Computed values

crystal; space group; method; result
rhombohedral SrPt6Ga12; R-3m; DFT-r2SCAN; electronic density of states N(EF) with SO coupling 0.17 per eV per atom
orthorhombic ScFe2CP; Cmcm; DFT-r2SCAN; computed energy gap 0.00 eV